Computed values

formula, symmetry, case, method, surface energy [J/m2]
HfPb2S6Th(110) surface, No. 14, -, DFT (r2SCAN), 0.48
ZrRuB, Pmma, (210) surface, DFT (r2SCAN), 2.85
AgBa6S5(021) surface, No. 12, -, r2SCAN+rVV10, 0.64
Cu3Sn(150) surface, No. 63, -, DFT (r2SCAN), 1.02